DFT results

PW91 run on orthorhombic La4Mn3NiSi4 (Pmm2) (remark: doubtful: it includes the strain energy of another functional's geometry) finished: formation energy = -0.50 eV/atom
SevenNet-0 (machine-learned potential) run on Pb2TiRuO6 (P4/mmm) finished: formation energy = -1.64 eV/atom
SevenNet-0 (machine-learned potential) run on Al4PAs3 (Amm2) finished: formation energy = -0.53 eV/atom
PBE run on rhombohedral Al4Nb3C6 (R-3m) finished: formation energy = -0.32 eV/atom